- NbP (space group I41md), free-standing 1.75 nm thick (112) film, 16 atomic layers, unlike faces with the top one Nb-terminated: PBEsol on rescaled r²SCAN geometries (remark: not checked against measurements) energy per atom relative to the bulk crystal at 0 K 0.267 eV atom⁻¹, effective surface energy γ_eff at 0 K (excess energy per nominal area) 2.37 J m⁻²
- ScAl (space group Pm-3m), free-standing 2.39 nm thick (110) film, 10 atomic layers: PBEsol on rescaled r²SCAN geometries (remark: not checked against measurements) energy per atom relative to the bulk crystal at 0 K 0.143 eV atom⁻¹, effective surface energy γ_eff at 0 K (excess energy per nominal area) 1.45 J m⁻²
- Pt2Si (platinum silicide) (space group I4/mmm), freestanding 0.33 nm thick membrane with (101) surface orientation, made, 3-atomic-layer slab, Pt-terminated on both sides, unrelaxed spacing of 0.82 Å to the subsurface Si layer: RPBE on rescaled r²SCAN geometries (remark: not checked against measurements) energy per atom relative to the bulk crystal at 0 K 0.728 eV atom⁻¹, effective surface energy γ_eff at 0 K (excess energy per nominal area) 1.21 J m⁻²
- Ti (space group P63/mmc), freestanding 1.39 nm thick membrane with (0001) surface orientation, made, number of atomic layers N = 6: r2SCAN (remark: not checked against measurements; magnetic here, unlike the bulk, perhaps spuriously) energy per atom relative to the bulk crystal at 0 K 0.308 eV atom⁻¹, effective surface energy γ_eff at 0 K (excess energy per nominal area) 1.98 J m⁻²